intermediate in the gas-phase formation of TiH(CH$_3$)Cl$_2$ and Al(CH$_3$)$_2$Cl from Ti(CH$_3$)Cl$_3$ and AlH(CH$_3$)$_2$ via ligand exchange, total spin 0, having both the existing and the new bonds | ωB97X-D3(BJ) | Ti–Cl distance (bond broken in the reaction): 2.44 Å | bond order (Mayer) of the Ti–Cl bond broken on going from reactants to products: 0.59 | Al–H distance (bond broken in the reaction): 1.72 Å | bond order (Mayer) of the Al–H bond broken on going from reactants to products: 0.38 | distance between the Ti and H atoms that become bonded in the reaction: 1.77 Å | Mayer bond index of the Ti-H bond that the reaction creates: 0.56
hexagonal ruthenium (space group P6$_3$/mmc, #194), Ti-Cl pair (Ti on Ru's site and Cl off-centre on a vacant Ru site), supercell, N$_{sites}$ = 96 | r2SCAN | d(Ti–Cl) in the lowest-energy structure found: 2.30 Å
entrance-channel complex of the gas-phase Ti(NH$_2$)$_2$Cl$_2$ + NH$_3$ → Ti(NH$_2$)$_3$Cl + HCl protolysis, 2S+1 = 1 | ωB97X-D3(BJ) | Ti–Cl distance (bond broken in the reaction): 2.27 Å | bond order (Mayer) of the Ti–Cl bond broken on going from reactants to products: 0.96 | H–N distance (bond broken in the reaction): 1.02 Å | bond order (Mayer) of the H–N bond broken on going from reactants to products: 0.97 | distance between the Ti and N atoms that become bonded in the reaction: 2.33 Å | Mayer bond index of the Ti-N bond that the reaction creates: 0.33